Crystal & Theory & Energy per unit interface area [J m-2] \\
\hline
InP (110)/Ni$_2$B interface & r2SCAN & 1.08 \\